Computed values

Within DFT-HSE06, WCr₄ in I4/m, #87 (remark: doubtful: it includes the strain energy of another functional's geometry) is found to have an E_f of 0.88 eV/atom.
CoCu₂ in P2/m, #10 was studied in DFT-PBEsol, where its E_f equals 0.14 eV/atom.
Within AM05, ordered Hf₀.₅Zr₀.₅N in P321, #150 (remark: doubtful: it includes the strain energy of another functional's geometry) is found to have an E_f of -1.75 eV/atom.
A sheet of SnSSe in C2/m (1 layer) was studied in r2SCAN+D3(BJ)-ATM, where its E_f equals -0.45 eV/atom.
In₂Ga₂SSe₃ in Pm, #6 was studied in PET-OMat-S+D3(BJ) (machine-learned potential), where its E_f equals -0.54 eV/atom.
CaIr₂O₆ in P3̄1m, #162 was studied in DFT-PBEsol (remark: doubtful), where its E_f equals -1.31 eV/atom.
Within DFT-HSE06, Au₇In₆Sb₂ in P3̄m1, #164 (remark: doubtful: it includes the strain energy of another functional's geometry) is found to have an E_f of -0.12 eV/atom.
A sheet of AuBi2F12 in P-1 (1 layer) was studied in PET-MAD-S 1.6 (machine-learned potential) (remark: doubtful: it includes the strain energy of another functional's geometry), where its E_f equals -1.71 eV/atom.
Within PET-MAD-S 1.6 (machine-learned potential), K₄AgCl₅ in I4, #79 is found to have an E_f of -1.92 eV/atom.
Ta₂NbP in Cmcm, #63 was studied in r2SCAN+SOC (remark: doubtful: it includes the strain energy of another functional's geometry), where its E_f equals -0.68 eV/atom.
HfMoN in P4/nmm, #129 was studied in MS-B86bl (remark: doubtful: it includes the strain energy of another functional's geometry), where its E_f equals -1.10 eV/atom.
Within DFT (LDA), Ni2InGa2 in P-3m1 (remark: doubtful: it includes the strain energy of another functional's geometry) is found to have an E_f of -0.32 eV/atom.